Compound & Symmetry & Method & Result \\
\hline
Cl6CsInSr2 & R3 & r2SCAN+rVV10 & atomic volume 34 A^3/atom \\
LiAlOs2O8 & Cmmm & r2SCAN & E_f -1.7 eV per atom \\